Calculated properties

r2SCAN+rVV10 gives the reaction N(surface) + 3 HBr(g) → 3 Br(surface) + NH3(g) on GaN(10-10) from a bare start, with 2.0 N per nm² substituted, each by 3 Br (periodic surface cell, 0.99 nm² in area) (remark: not checked against measurements) an average reaction energy from zero to this coverage of -4.56 eV and a ΔE_r averaged over the coverage interval starting at 1.0 nm⁻² and ending at this coverage of -4.36 eV.
r2SCAN+rVV10 gives the reaction 1/2 Br2(g) → Br(surface) on initially clean ZrN(100) after adsorption of 1.2 Br atoms per nm² (periodic surface cell, 0.84 nm² in area) (remark: not checked against measurements) an average reaction energy from zero to this coverage of -3.23 eV.
rev-vdW-DF2//r2SCAN+rVV10 predicts that the reaction S(g) → S(surface) on reconstructed C54 TiSi2(001) slab with 3.8 S per nm² adsorbed (periodic surface cell, 1.57 nm² in area) (remark: not checked against measurements; a rebuilt layer, which a real surface needn't reach) has an average reaction energy from zero to this coverage of -5.21 eV.
r2SCAN+rVV10 predicts that the reaction HF(g) → HF(surface, split or whole) on HF-loaded (1.0 per nm²) AlN(0001) with 75 % F coverage relative to top-layer Al (periodic surface cell, 1.00 nm² in area) (remark: not checked against measurements; a rebuilt layer, which a real surface needn't reach; the polar slab has an unscreened field) has an average reaction energy from zero to this coverage of -1.78 eV.
(RPA+rSE)@PBEsol//r2SCAN+rVV10 predicts that the reaction HCl(g) → HCl(surface, split or whole) on reconstructed hydroxylated tetragonal SrTiO3(001), SrO-terminated, with OH bridging two Sr and lattice OH, after adsorbing 5.0 HCl per nm² (periodic surface cell, 1.21 nm² in area) (remark: not checked against measurements; a rebuilt layer, which a real surface needn't reach; rSE may overbind here) has an average reaction energy from zero to this coverage of -1.65 eV.
RPBE//r2SCAN+rVV10 predicts that the reaction H2O(g) → O(surface) + H2(g) on O adsorbed on clean Pd(111), coverage 11.4 nm⁻² (periodic surface cell, 0.79 nm² in area) (remark: r2SCAN+rVV10 missed its lab check; a rebuilt layer, which a real surface needn't reach; its electronic state is in doubt; r2SCAN+rVV10's magnetism here may be an artefact) has an average reaction energy from zero to this coverage of 2.00 eV.
HSE06//r2SCAN+rVV10 predicts that the reaction H(surface) + HI(g) → I(surface) + H2(g) on silicon (110), monolayer hydrogen-terminated (one H per top Si atom), after 7.2 H per nm² are replaced by iodine (periodic surface cell, 1.25 nm² in area) (remark: r2SCAN+rVV10 missed its lab check on metals; a rebuilt layer, which a real surface needn't reach) has an average reaction energy from zero to this coverage of -0.37 eV and a ΔE_r averaged over the coverage interval starting at 4.8 nm⁻² and ending at this coverage of -0.15 eV.
r2SCAN+rVV10 gives the reaction H(surface) + 1/2 Br2(g) → Br(surface) + 1/2 H2(g) on diamond(100)-(2×1), with one H on each dimer atom, after replacing 7.9 H per nm² by Br (periodic surface cell, 1.01 nm² in area) (remark: this method missed its lab check on metals) an average reaction energy from zero to this coverage of 0.26 eV.
r2SCAN+rVV10 gives the reaction H2S(g) → S(surface) + H2(g) on S adsorbed on clean W(110), coverage 7.1 nm⁻² (periodic surface cell, 0.85 nm² in area) (remark: this method missed its lab check) an average reaction energy from zero to this coverage of -3.08 eV.
r2SCAN+rVV10 predicts that the reaction Br(g) → Br(surface) on initially bare Mo(211), after adsorbing 12.4 Br per nm² (0.97 nm² cell) (remark: this method missed its lab check; a rebuilt layer, which a real surface needn't reach; r2SCAN+rVV10's magnetism here may be an artefact) has an average reaction energy from zero to this coverage of -3.29 eV.
RPBE//r2SCAN+rVV10 gives the reaction 1/2 Cl2(g) → Cl(surface) on Ge(111), each top Ge atom capped by one Cl, after adsorption of 1.6 Cl nm⁻² (periodic surface cell, 1.25 nm² in area) (remark: r2SCAN+rVV10 missed its lab check on metals; a rebuilt layer, which a real surface needn't reach) an average reaction energy from zero to this coverage of -0.16 eV.
r2SCAN+rVV10 predicts that the reaction HF(g) → F(surface) + 1/2 H2(g) on initially clean GaAs(110) after adsorption of 5.9 F atoms per nm² (periodic surface cell, 1.35 nm² in area) (remark: this method missed its lab check on metals; a rebuilt layer, which a real surface needn't reach) has an average reaction energy from zero to this coverage of -0.80 eV.
RPBE//r2SCAN+rVV10 gives the reaction O(surface) + 1/2 S2(g) → S(surface) + 1/2 O2(g) on initially clean a-Al2O3 with substitutional S_O at an areal density of 7.2 nm⁻² (periodic surface cell, 1.11 nm² in area) (remark: not checked against measurements; a rebuilt layer, which a real surface needn't reach; one patch of a glass that a learned potential made) an average reaction energy from zero to this coverage of 2.17 eV.
RPBE//r2SCAN+rVV10 predicts that the reaction O(surface) + F2(g) → 2 F(surface) + 1/2 O2(g) on F-modified monoclinic HfO2(001) carrying 7.6 bridging F per nm², after each of 2.8 O per nm² was replaced by 2 F (periodic surface cell, 1.05 nm² in area) (remark: not checked against measurements; a rebuilt layer, which a real surface needn't reach; the starting surface has a lower form) has an average reaction energy from zero to this coverage of -4.33 eV.
r2SCAN+rVV10 gives the reaction O(surface) + H2S(g) → S(surface) + H2O(g) on initially bare α-quartz SiO2(0001), closed by siloxane bridges, after replacing 0.7 O per nm² by S (periodic surface cell, 1.44 nm² in area) (remark: not checked against measurements) an average reaction energy from zero to this coverage of 1.67 eV.
r2SCAN+rVV10 predicts that the reaction HF(g) → HF(surface, split or whole) on fluorinated anatase TiO2(001), with 4.7 terminal F per nm², after adsorbing 1.6 HF per nm² (1.28 nm² cell) (remark: not checked against measurements; a rebuilt layer, which a real surface needn't reach) has an average reaction energy from zero to this coverage of -1.35 eV and a ΔE_r averaged over the coverage interval starting at 0.8 nm⁻² and ending at this coverage of -1.54 eV.